Calculated properties

- Al7 As2 Sb5 (R3m): DFT-r2SCAN formation energy -0.33 eV per atom
- Zn3Sb2 (P-3m1): PET-OMAD-S (machine-learned potential) formation energy 0.05 eV per atom; vs expt.: Zn3Sb2 (phase not stated): formation enthalpy -30.5 kJ/mol (298 K)
- In1 Y1 Zn1 (P-6m2): PET-MAD-S 1.6 (machine-learned potential) formation energy -0.58 eV per atom
- Au1 Cl2 Li1 (R-3m): r²SCAN+D3(BJ) (remark: doubtful: it includes the strain energy of another functional's geometry) formation energy -1.18 eV per atom
- Mo3 Ta1 (Immm): DFT-r2SCAN formation energy -0.13 eV per atom
- Hg5 Mg1 S6 (C222): BEEF-vdW formation energy -0.30 eV per atom
- C5 Mo2 Si2 Ti1 (P3m1): PET-OMAD-S (machine-learned potential) formation energy 0.13 eV per atom
- Ba3 Bi2 S7 (I4/mmm): mBEEF (remark: doubtful: it includes the strain energy of another functional's geometry) formation energy -1.20 eV per atom
- Hg6 S4 Se1 Te1 (P3m1): PBEsol+D3(BJ) (remark: doubtful: it includes the strain energy of another functional's geometry) formation energy -0.14 eV per atom
- Ag3 As2 La1 (P-3m1): r²SCAN+D3(BJ) formation energy -0.58 eV per atom
- F6 Ge1 Sr1 (Fm-3m): DFT-HSE06 formation energy -3.21 eV per atom
- CaCuOS (P4/nmm): DFT-r2SCAN formation energy -1.24 eV per atom
- Hf1 Pb1 Se3 (Amm2): WC (remark: doubtful: it includes the strain energy of another functional's geometry) formation energy -0.79 eV per atom
- Hf5 Pd3 (P4/mmm): DFT-r2SCAN formation energy -0.55 eV per atom
- Sr3Sb2P (P-62m): SCAN (remark: doubtful: it includes the strain energy of another functional's geometry) formation energy -1.11 eV per atom
- Ir1 Lu1 Si3 (I4mm): DFT-HSE06 (remark: doubtful: it includes the strain energy of another functional's geometry) formation energy -0.80 eV per atom
- As2 Cd1 Ge1 (Amm2): DFT-HSE06 (remark: doubtful: it includes the strain energy of another functional's geometry) formation energy -0.04 eV per atom; vs expt.: As2 Cd1 Ge1 (I-42d): formation enthalpy -64.8 kJ/mol, or -0.168 eV/atom
- Bi2 Lu6 O1 (Fm-3m): DFT-r2SCAN formation energy -0.84 eV per atom
- RuNiPtAl (F-43m): PET-OMat-S (machine-learned potential) formation energy -0.21 eV per atom
- Al2 S1 Se1 (P2_1/m): DFT (LDA) formation energy -0.81 eV per atom
- La1 Na1 O6 Pb2 (P4/mmm): MACE-MPA-0 (machine-learned potential) formation energy -1.69 eV per atom
- Fe2 O9 Ru1 Sr3 (P-3m1): DFT (LDA) (remark: doubtful: it includes the strain energy of another functional's geometry) formation energy -2.32 eV per atom
- Ge4 Ni3 (C2/m): MACE-MPA-0 (machine-learned potential) formation energy -0.25 eV per atom
- Mo1 O6 Pb3 (C2/m): DFT-r2SCAN formation energy -1.62 eV per atom